With r2SCAN+rVV10, we obtain for the reaction OH* + H2S → SH* + H2O (surface group's replacement) on hydroxylated hexagonal La2O3(0001), with 10.0 OH per nm² (1.20 nm² cell) (remark: the product isn't quite the equation's) an interatomic distance of the newly created La-S bond in the reaction product of 3.09 Å.